Computed values

At the r2SCAN level, monoclinic LiAlSe2 (lithium aluminum selenide) (Cm, No. 8) shows an onset of strong absorption (10 per μm) of 3.689 eV, a reflectance at 589 nm of 16.78 %, a refractive index at 589 nm of 2.387, an extinction coefficient at 589 nm of 0.017, a refractive index at 193 nm of 2.404 and an extinction coefficient at 193 nm of 1.564.
At the HSE06 level, Pb$_{2}$H$_{3}$Cl (P$\bar{3}$m1) (lattice parameters set to Pb$_{2}$H$_{3}$Br values) shows an onset of strong absorption (10 per μm) of 2.560 eV, a reflectance at 589 nm of 28.83 %, a refractive index at 589 nm of 3.319, an extinction coefficient at 589 nm of 0.000, a refractive index at 193 nm of 1.294 and an extinction coefficient at 193 nm of 2.301.
At the PBE0 level, ZnGaNO (Pca2$_{1}$) (remark: doubtful: the result may have an error that comes from the set-up or the analysis) shows an onset of strong absorption (10 per μm) of 3.678 eV.
According to rev-vdW-DF2, AgH$_{4}$WNSe$_{4}$ (I$\bar{4}$) (lattice parameters set to AgH$_{4}$WNS$_{4}$ values) has an onset of strong absorption (10 per μm) of 1.375 eV, a reflectance at 589 nm of 30.95 %, a refractive index at 589 nm of 2.929, an extinction coefficient at 589 nm of 1.237, a refractive index at 193 nm of 1.925 and an extinction coefficient at 193 nm of 1.390.
At the HSE06 level, NaLi$_{2}$AcP$_{2}$ (P$\bar{3}$m1) ([0001] axis strained uniaxially by -1.6%) shows an onset of strong absorption (10 per μm) of 2.228 eV, a reflectance at 589 nm of 31.58 %, a refractive index at 589 nm of 3.537, an extinction coefficient at 589 nm of 0.309, a refractive index at 193 nm of 2.078 and an extinction coefficient at 193 nm of 2.301.
According to r2SCAN, Ta2O5 (C2/m) (at 12 GPa) has an onset of strong absorption (10 per μm) of 3.821 eV, a refractive index at 589 nm of 2.331, an extinction coefficient at 589 nm of 0.000 and a refractive index at 193 nm of 2.120. In experiments on Ta2O5 (phase not stated) at ambient pressure, the refractive index is 2.28 (at 400 nm).
At the M08-HX level, CsInSe (P4/nmm) shows an onset of strong absorption (10 per μm) of 3.388 eV, a reflectance at 589 nm of 18.09 %, a refractive index at 589 nm of 2.480, an extinction coefficient at 589 nm of 0.000, a refractive index at 193 nm of 1.518 and an extinction coefficient at 193 nm of 2.281.
At the HSE06 level, 4H-Ge (P63/mmc) (+3% shear strain between [11-20] and [1-100]) shows an onset of strong absorption (10 per μm) of 2.010 eV, an extinction coefficient at 589 nm of 0.616, a refractive index at 193 nm of 1.188 and an extinction coefficient at 193 nm of 2.872. When unstrained Ge (Fd-3m) is measured, the refractive index is 4.1 (at 2000 nm).
At the HSE06 level, 3R-AgAlO$_{2}$ ([11$\bar{2}$0] axis strained uniaxially by +1.5%) shows an onset of strong absorption (10 per μm) of 4.226 eV, a reflectance at 589 nm of 13.23 %, a refractive index at 589 nm of 2.143, an extinction coefficient at 589 nm of 0.000, a refractive index at 193 nm of 1.825 and an extinction coefficient at 193 nm of 1.289.
At the M08-SO level, Mg$_{2}$HgZnTe$_{4}$ (P3m1) shows an onset of strong absorption (10 per μm) of 3.700 eV, a reflectance at 589 nm of 17.70 %, a refractive index at 589 nm of 2.452, an extinction coefficient at 589 nm of 0.000, a refractive index at 193 nm of 2.724 and an extinction coefficient at 193 nm of 1.327.
According to PBEsol, rhombohedral FeCuAs2O6 (R3, rhombohedral) has an onset of strong absorption (10 per μm) of 0.414 eV, a reflectance at 589 nm of 31.03 %, a refractive index at 589 nm of 1.877, an extinction coefficient at 589 nm of 1.615, a refractive index at 193 nm of 1.845 and an extinction coefficient at 193 nm of 1.300.
At the HSE06 level, Mg$_{3}$HgSe$_{2}$Te$_{2}$ (Amm2) shows an onset of strong absorption (10 per μm) of 2.941 eV, a reflectance at 589 nm of 20.23 %, a refractive index at 589 nm of 2.615, an extinction coefficient at 589 nm of 0.211, a refractive index at 193 nm of 2.256 and an extinction coefficient at 193 nm of 1.804.
At the r2SCAN level, Mg$_{4}$ZnSe$_{5}$ (R$\bar{3}$m) shows an onset of strong absorption (10 per μm) of 3.377 eV, a reflectance at 589 nm of 22.14 %, a refractive index at 589 nm of 2.777, an extinction coefficient at 589 nm of 0.002, a refractive index at 193 nm of 2.071 and an extinction coefficient at 193 nm of 2.086.
At the PBEsol level, CaLa$_{2}$TiO$_{6}$ (R$\bar{3}$) shows an onset of strong absorption (10 per μm) of 3.571 eV, a reflectance at 589 nm of 17.66 %, a refractive index at 589 nm of 2.450, an extinction coefficient at 589 nm of 0.000, a refractive index at 193 nm of 2.398 and an extinction coefficient at 193 nm of 0.992.
At the SCAN level, Sb$_{2}$SeO$_{6}$ (Ccce) shows an onset of strong absorption (10 per μm) of 3.288 eV, a reflectance at 589 nm of 19.97 %, a refractive index at 589 nm of 2.616, an extinction coefficient at 589 nm of 0.002, a refractive index at 193 nm of 2.153 and an extinction coefficient at 193 nm of 1.793.
According to rSCAN, orthorhombic CsPbBr3 (Pnma) (-2.4% uniaxial strain along [010], other dimensions held) has an onset of strong absorption (10 per μm) of 4.167 eV, a reflectance at 589 nm of 12.87 %, a refractive index at 589 nm of 2.119, an extinction coefficient at 589 nm of 0.000, a refractive index at 193 nm of 1.296 and an extinction coefficient at 193 nm of 1.480.
At the evGW@r2SCAN level, Cd$_{3}$S$_{2}$Se (P6$_{3}$mc) (under 2 GPa pressure) shows an onset of strong absorption (10 per μm) of 3.671 eV, a reflectance at 589 nm of 18.12 %, a refractive index at 589 nm of 2.482, an extinction coefficient at 589 nm of 0.011, a refractive index at 193 nm of 2.391 and an extinction coefficient at 193 nm of 1.290.
At the PBEsol level, Li$_{2}$SiSe$_{3}$ (Cmc2$_{1}$) shows an onset of strong absorption (10 per μm) of 2.903 eV, a reflectance at 589 nm of 21.40 %, a refractive index at 589 nm of 2.721, an extinction coefficient at 589 nm of 0.000, a refractive index at 193 nm of 2.189 and an extinction coefficient at 193 nm of 1.849.
According to mBEEF, BeZn3TeS3 (Imm2) (Cm order with 42% unlike pairs) has an onset of strong absorption (10 per μm) of 3.822 eV, a reflectance at 589 nm of 19.31 %, a refractive index at 589 nm of 2.568, an extinction coefficient at 589 nm of 0.009, a refractive index at 193 nm of 2.696 and an extinction coefficient at 193 nm of 2.376.
According to DD-r2SCANH, GeF$_{4}$ (I$\bar{4}$3m) (under 1 GPa pressure) has an onset of strong absorption (10 per μm) of 12.69 eV, a reflectance at 589 nm of 1.788 %, a refractive index at 589 nm of 1.309, an extinction coefficient at 589 nm of 0.000, a refractive index at 193 nm of 1.337 and an extinction coefficient at 193 nm of 0.000.
According to TASK, CuPt-ordered InGaAs$_{2}$ has an onset of strong absorption (10 per μm) of 2.254 eV, a reflectance at 589 nm of 32.11 %, a refractive index at 589 nm of 3.581, an extinction coefficient at 589 nm of 0.336, a refractive index at 193 nm of 1.731 and an extinction coefficient at 193 nm of 2.271.
According to HSE12s, Sn$_{3}$Cl$_{2}$Br$_{4}$ (P$\bar{3}$m1) has an onset of strong absorption (10 per μm) of 3.780 eV, a reflectance at 589 nm of 16.61 %, a refractive index at 589 nm of 2.376, an extinction coefficient at 589 nm of 0.000, a refractive index at 193 nm of 1.846 and an extinction coefficient at 193 nm of 1.879.
At the M11 level, Ag$_{2}$CdSnTe$_{4}$ (I$\bar{4}$2m) (+2% strain along [001], no Poisson relaxation) shows an onset of strong absorption (10 per μm) of 4.554 eV, a reflectance at 589 nm of 16.44 %, a refractive index at 589 nm of 2.364, an extinction coefficient at 589 nm of 0.000, a refractive index at 193 nm of 2.530 and an extinction coefficient at 193 nm of 0.863.
According to HSE06, gamma-TeO$_{2}$ has an onset of strong absorption (10 per μm) of 4.692 eV, a reflectance at 589 nm of 11.66 %, a refractive index at 589 nm of 2.037, an extinction coefficient at 589 nm of 0.000, a refractive index at 193 nm of 2.152 and an extinction coefficient at 193 nm of 0.956. In experiments on TeO2 (phase not stated), the refractive index is 2.26 (single crystal, at 630 nm, anomalous Bragg diffraction geometry).
At the evGW0@r2SCAN level, CsAgCdTe$_{2}$ (I$\bar{4}$m2) shows an onset of strong absorption (10 per μm) of 3.407 eV, a reflectance at 589 nm of 21.34 %, a refractive index at 589 nm of 2.717, an extinction coefficient at 589 nm of 0.009, a refractive index at 193 nm of 1.923 and an extinction coefficient at 193 nm of 2.180.
At the r2SCAN level, Pb2YSbO6 (Fm-3m) shows an onset of strong absorption (10 per μm) of 3.861 eV, a reflectance at 589 nm of 18.05 %, a refractive index at 589 nm of 2.477, an extinction coefficient at 589 nm of 0.000, a refractive index at 193 nm of 2.080 and an extinction coefficient at 193 nm of 1.738.
According to r2SCANh, hexagonal delafossite YCuO$_{2}$ ((0001) biaxial strain, ε = -1.5%) has an onset of strong absorption (10 per μm) of 3.925 eV, a reflectance at 589 nm of 13.36 %, a refractive index at 589 nm of 2.152, an extinction coefficient at 589 nm of 0.000, a refractive index at 193 nm of 1.728 and an extinction coefficient at 193 nm of 0.435.
According to HSE06+D3(BJ), InSbSSe$_{2}$ (P3m1) ([11$\bar{2}$0] axis strained uniaxially by -0.5%) has an onset of strong absorption (10 per μm) of 1.930 eV, a reflectance at 589 nm of 45.51 %, a refractive index at 589 nm of 4.964, an extinction coefficient at 589 nm of 0.931, a refractive index at 193 nm of 1.048 and an extinction coefficient at 193 nm of 1.925.
At the MGGAC level, AgNCO (Pm) shows an onset of strong absorption (10 per μm) of 3.291 eV, a reflectance at 589 nm of 16.06 %, a refractive index at 589 nm of 2.337, an extinction coefficient at 589 nm of 0.001, a refractive index at 193 nm of 1.863 and an extinction coefficient at 193 nm of 1.749.
At the PBEsol level, Sn5S2SeTe2 (I4mm) (remark: doubtful) shows an onset of strong absorption (10 per μm) of 0.348 eV.
At the PBEsol level, tetragonal perovskite SrSnO$_{3}$ (-3.6% strain along [110], no Poisson relaxation) shows an onset of strong absorption (10 per μm) of 3.669 eV, a reflectance at 589 nm of 13.99 %, a refractive index at 589 nm of 2.195, an extinction coefficient at 589 nm of 0.000, a refractive index at 193 nm of 2.618 and an extinction coefficient at 193 nm of 0.684.
At the GW (G0W0@HSE06) level, chalcopyrite AgInSe$_{2}$ ([001] axis strained uniaxially by +2.4%) shows an onset of strong absorption (10 per μm) of 2.254 eV, a reflectance at 589 nm of 24.21 %, a refractive index at 589 nm of 2.876, an extinction coefficient at 589 nm of 0.393, a refractive index at 193 nm of 2.283 and an extinction coefficient at 193 nm of 1.479. In the lab, unstrained AgInSe2 (chalcopyrite, I-42d) shows a refractive index of 2.62 (at 10600 nm).